Computed values

When the reaction Al(HCOO)* + 2 F* → Al vacancy + AlF2(HCOO)(g) at a top Al atom (originally bonded to 3 O and 3 F) on fluorinated (0001)-oriented alpha-phase Al$_{2}$O$_{3}$, fluorine areal density 15.3×10¹⁴ cm⁻² (1.37 nm² surface cell) is calculated with ωB97M-V//r2SCAN+rVV10 (remark: not checked against measurements), the desorption energy of the volatile etch product is 3.79 eV.
When Mo(NH$_{3}$)Cl$_{4}$* → Mo(HCl)(NH$_{2}$)Cl$_{3}$* on the Mo/N-terminated β-Mo$_{2}$N(001) surface is calculated with r2SCAN+rVV10//rev-vdW-DF2 (remark: the same calculation in rev-vdW-DF2 missed its lab check; may include the slab's own magnetism), the energy barrier for the surface reaction from the adsorbed initial state is 1.49 eV.
When a shorted MIM capacitor with a wurtzite AlN(0001) dielectric and Ir(110) electrodes (sharp-interface monodomain model, 8 cation planes numbered from tail to head of P, Ir (fcc, Fm-3m) strained to the film's in-plane cell) is calculated with r2SCAN+rVV10 (remark: not checked against measurements), the out-of-plane polar off-centering of cations relative to anions in cation plane 1 is 0.53 Å, the out-of-plane polar off-centering of cations relative to anions in cation plane 2 is 0.58 Å, the out-of-plane polar off-centering of cations relative to anions in cation plane 3 is 0.58 Å, the out-of-plane polar off-centering of cations relative to anions in cation plane 4 is 0.58 Å, the out-of-plane polar off-centering of cations relative to anions in cation plane 5 is 0.58 Å and the out-of-plane polar off-centering of cations relative to anions in cation plane 6 is 0.58 Å.
We ran HSE06 on r2SCAN geometries on a Zn atom (bonded to 4 O and 1 H; to 4 O without the defect; 1.63 Å from the defect) at an O vacancy holding one H (charge +1; as H on metal; the missing O was bonded to 1 Ga and 3 Zn; nearest metals Zn at 1.7 Å, Zn at 1.8 Å, Zn at 2.6 Å, Ga at 3.2 Å and Ga at 3.2 Å) in amorphous Ga-Zn-O with Ga:Zn = 1:1 (remark: such values missed their lab check; a learned potential made the glass; includes a lasting rearrangement of the glass) and found that its C_Q(⁶⁷Zn) is 10.5 MHz.
We ran HSE06-D3(BJ)//r2SCAN+rVV10 on the reaction O-H* + O-HfCl3* → (O)2HfCl2* + HCl (later ligand exchange; following O-H* + HfCl4 → O-HfCl3* + HCl; the grafted Hf is bonded to two O and one OH of the surface) on hydroxylated monoclinic ZrO2(-111), with 4.5 bridging OH per nm² (1.33 nm² cell) (remark: r2SCAN+rVV10 missed its lab check on barriers; the saddle may be that of another motion) and found that its forward reaction barrier, E$_{a}$,fwd is 1.68 eV, its activation energy of the reverse reaction starting from the adsorbed products is 0.05 eV and its overall energy barrier including desorption (largest rise from any state to a later one) is 2.24 eV.
When Sb-substituted Pd(100) (one host atom replaced in the top layer) is calculated with r2SCAN+rVV10 on rescaled rev-vdW-DF2 geometries (remark: the same calculation in rev-vdW-DF2 missed its lab check on pure metals), the substitutional impurity formation energy (μ_Sb set by gaseous SbH$_{3}$ minus 3/2 H$_{2}$, μ_Pd by bulk solid Pd) is -4.13 eV and the impurity segregation energy, E(this site) − E(same site type 3.9 Å deep) is -0.61 eV.
We ran r2SCAN+rVV10 on the band of the O-H stretch of weakly hydrogen-bonded OH bonded to Si (the lower in wavenumber of 2 such; one mode per cell) at the reacting site after the step Hf-O-H* + HfCl4 → Hf-O-HfCl3* + HCl (earlier: HfCl4 binds at O-H and loses Cl as HCl, then H2O replaces the grafted group's Cl with OH, releasing HCl (three times)) on (101) surface of α-cristobalite SiO$_{2}$ with 4.9 Q³ silanols/nm² (cell area 1.6 nm²) (remark: such values missed their lab check in r2SCAN+rVV10; the product may have lower forms; rough for a hydrogen-bonded group) and found that its 0→1 transition wavenumber (Morse oscillator estimate) is 3433 cm^-1.
When Ta/N co-substituted polar orthorhombic ZrO$_{2}$, Ta at 6.25% of the cation sublattice and N at 3.12% of the anion sublattice (stress-free, one Zr$_{30}$Ta$_{2}$O$_{62}$N$_{2}$ SQS, monodomain, 1 = long axis, 3 = polarization direction with fluorite as the nonpolar reference) is calculated with HSE06 hybrid DFT (remark: not checked against measurements), the elastic tensor component C$_{44}$ is 90 GPa, the elastic tensor component C$_{55}$ is 82 GPa and the elastic tensor component C$_{66}$ is 120 GPa.
When gaseous RhMe(CO)3 (name: tricarbonyl(methyl)rhodium) is calculated with ωB97M-V//ωB97X-D3(BJ) (remark: not checked against measurements), the vertical ionization potential is 8.34 eV, the IE_ad is 8.05 eV, the electron affinity (vertical) is 0.68 eV, the electron affinity E(optimized neutral) − E(optimized anion) is 0.84 eV and the VDE of the anion is 1.05 eV.
We ran a collision-limit estimate on ωB97M(2)//PBE0-D3(BJ) on the gas-phase reaction [NbH5]2 → 2 NbH5 (remark: not checked against measurements) and found that its upper-limit estimate of log10(k$_{∞}$ / s⁻¹) at T = 200 °C is -14.1, its upper-limit estimate of log10(k$_{∞}$ / s⁻¹) at T = 300 °C is -8.3 and its upper-limit estimate of log10(k$_{∞}$ / s⁻¹) at T = 400 °C is -4.3.
When an O atom (bonded to 3 Ga; 3.96 Å from the defect) at an O vacancy holding two H (charge +2; as one H on metal and a hydroxyl; the missing O was bonded to 4 Ga; nearest metals Ga at 1.8 Å, Ga at 2.1 Å, Ga at 2.2 Å, Ga at 2.4 Å and Ga at 3.3 Å) in glassy Ga$_{2}$O$_{3}$ is calculated with r2SCAN meta-GGA (remark: not checked against measurements; a learned potential made the glass; without the cell's charged background, about 0.2 eV higher per unit of positive charge; with the core hole its sign may differ), the initial-state oxygen 1s core-electron binding energy minus its mean value in the film without defects is 0.07 eV and the initial-state chemical shift of the O 1s XPS binding energy from the same atom's defect-free value is -0.02 eV.
We ran r2SCAN+rVV10 on a Zr atom (bonded to 4 N, and to 2 O of the surface) of intact adsorbed Zr(NMe2)4 on p(2×1)-O/Mo(110) (0.5 ML, threefold hollow) (adsorbed at a surface density of 0.89 × 10¹⁴ per cm²) (remark: partly dissociated, with a bond stretched by over 18%) and found that its minimum bond distance r$_{min}$(Zr–N) is 2.07 Å, its longest Zr-N bond distance is 2.51 Å, its shortest Zr–O_surf bond distance is 2.21 Å, its Zr-O bond length to surface (max) is 2.26 Å and its Δz above the uppermost heavy atom of the adsorbate-free surface is 1.9 Å.
When the reaction HfCp(NMe2)3 → C11H22HfN3* + H* (by C-H scission; HfCp(NMe2)3 = (cyclopentadienyl)tris(dimethylamido)hafnium) at a full inhibitor layer of trimethoxy(propyl)silane (bound by Si(nPr)(OMe)3 → SiC5H13O2* + CH2O* + ½ H2; 2.0 per nm²), less one molecule per cell, on bare W(110) (1.48 nm² cell) is calculated with r2SCAN+rVV10 (remark: the reference layer relaxed to a lower form), the transition-state Bader charge of the reacting W atom is 0.32 e, the transition-state Bader charge of the reacting C atom is -0.50 e and the transition-state Bader charge of the reacting H atom is -0.15 e.
We ran RPBE at r2SCAN's lattice on B on Si's site next to N on C's site in 4H-SiC (space group P63mc) (4H polytype, charge 0, C3v symmetry) and found that its average B–C bond length over 3 bonds to the defect B is 1.661 Å and its average N–Si bond length over 3 bonds to the defect N is 1.819 Å.
When the gas-phase reaction AlMe2Et → AlMe2 + Et is calculated with ωB97M-V//PBE0-D3(BJ) (remark: not checked against measurements), the bond dissociation enthalpy at 298 K is 330.5 kJ/mol, the reaction Gibbs energy, Δ$_{r}$G, at T = 298 K and p = 1 bar is 282 kJ/mol, the reaction Gibbs energy, Δ$_{r}$G, at T = 500 K and p = 1 bar is 248 kJ/mol and the reaction Gibbs energy, Δ$_{r}$G, at T = 700 K and p = 1 bar is 214 kJ/mol.
When substitutional carbon on the oxygen site (CO) in MgO (magnesia) (space group Fm$\bar{3}$m) (charge -1, spin 1/2, about D3d symmetry, nucleus: O with 6 Mg at 2.10 to 2.11 Å, 5.95 Å from the atom with the most spin, mean of 6 alike) is calculated with DD-PBE0 on HSE06 geometries, the ¹⁷O isotropic hyperfine coupling constant is -0.37 MHz, the b(¹⁷O) in A∥ = a + 2b is -0.16 MHz, the ¹⁷O quadrupole coupling constant is 0.10 MHz and the site spin magnetisation (Voronoi-cell integration) is 0.001 electrons.
When a Cl atom (bonded to Mo, and to 2 Ni of the surface) of intact adsorbed MoCl5 on clean NiSi(010) (Pnma setting, b the shortest axis) (adsorbed at a surface density of 0.89 × 10¹⁴ per cm²) is calculated with PBEsol ΔSCF on r2SCAN+rVV10 geometries (remark: not checked against measurements; the thin slab distorts; the surface is metastable, as it has a lower form; partly dissociated, with a bond stretched by over 18%; at best metastable, as a reacted form is lower), the Cl 2p3/2 XPS chemical shift referenced to Cl bonded to H in the free HCl molecule after addition of the adsorbate-free surface's work function is -4.35 eV.
When boron at an interstitial site ($\mathrm{B_{i}}$) in diamond (carbon) (ground-state configuration along the migration path) is calculated with r2SCAN meta-GGA (remark: this method missed its lab check), the P$_{min}$ (q = -1, E$_{F}$ at VBM), lowest principal value of the elastic dipole tensor P$_{ij}$ (P > 0 for expansion) is 20.4 eV, the P$_{2}$ (principal elastic dipole components ordered P$_{1}$ ≤ P$_{2}$ ≤ P$_{3}$, positive = expansive), q = -1, E$_{F}$ = E$_{VBM}$ is 21.1 eV and the maximum principal elastic dipole, charge -1, E$_{F}$ − E$_{VBM}$ = 0 (positive for expansion) is 65.5 eV.
When the reaction Mo(cht)(CO)3 → C10H7MoO3* + H* (by C-H scission; Mo(cht)(CO)3 = tricarbonyl(cycloheptatriene)molybdenum) on bare Ru(0001) (1.01 nm² cell, gas at 10 Pa) is calculated with transition-state theory on optB88-vdW//r2SCAN+rVV10 (remark: r2SCAN+rVV10 missed its lab check on sticking probabilities; the adsorbed molecule has a nearly broken bond), the Arrhenius activation energy referenced to the adsorbed state at 250 °C is 0.89 eV and the log k (base 10, k in s⁻¹) for the surface reaction from the adsorbed state at 250 °C is 5.1.
When gaseous InHEt2 (name: diethylhydridoindium) is calculated with ωB97M-V//ωB97X-D3(BJ), the C 2p character of the vertically ionized orbital is 70 %, the In 5p character of the vertically ionized orbital is 12 %, the H 1s character of the vertically ionized orbital is 12 % and the RMS radius of the orbital vacated by vertical ionization is 2.2 Å.
When an O atom (bonded to 3 In and 1 Zn; 3.81 Å from the defect) at an O vacancy (charge 0; the missing O was bonded to 1 In, 1 Ga and 1 Zn; nearest metals Ga at 1.4 Å, In at 1.8 Å, Zn at 2.4 Å, Zn at 3.2 Å and Zn at 3.3 Å) in amorphous mixed oxide of indium, gallium and zinc in the atomic proportions 1:1:2 is calculated with r2SCAN meta-GGA (remark: not checked against measurements; a learned potential made the glass; with the core hole its sign may differ), the initial-state oxygen 1s core-electron binding energy minus its mean value in the film without defects is -0.10 eV and the initial-state chemical shift of the O 1s XPS binding energy from the same atom's defect-free value is 0.09 eV.
When an Ru(0001)/a-W$_{2}$B/Ru(0001) sandwich with a roughly 10 Å melt-quenched W$_{2}$B layer between hcp Ru electrodes (lowest-energy of 3 small samples, layers listed bottom to top, close-packed rows parallel) is calculated with RPBE (remark: the same calculation in r2SCAN missed its lab check; a learned potential made the glass; the film has reacted with the leads), the unrelaxed work of separation at the weakest rigid cut is 4.53 J/m^2, the W$_{sep}$ (relaxed) at the weakest rigid cut is 4.15 J/m^2, the W$_{sep}$ (rigid), lower Ru to W$_{2}$B is 5.43 J/m^2 and the rigid-cut work of separation, W$_{2}$B/upper Ru is 5.02 J/m^2.
We ran LAK on r2SCAN geometries on an O atom (bonded to 1 In and 3 Zn; 3.10 Å from the defect) at interstitial H (charge -1; as a hydroxyl; nearest metals Zn at 2.4 Å, Zn at 2.6 Å, Zn at 2.7 Å, Zn at 2.7 Å and Zn at 2.9 Å) in amorphous In-Zn-O with In:Zn = 1:1 (remark: such values missed their lab check; a learned potential made the glass; it may ionize in a larger cell; metals trap two of the electrons, and in HSE06 such forms are almost never as stable as charge +1; includes a lasting rearrangement of the glass) and found that its ¹⁷O quadrupolar coupling constant C_Q is -1.49 MHz.
We ran RPBE//r2SCAN+rVV10 on the reaction La* + 3 F* + 2 CH3COOH(g) → La vacancy + LaF(CH3COO)2(g) + 2 HF(g) at a top La atom (originally bonded to 9 F) on LaF$_{3}$(0001) facet (1.33 nm² surface cell) (remark: r2SCAN+rVV10 missed its lab check on which materials etch) and found that its overall reaction energy per atom removed is 3.07 eV.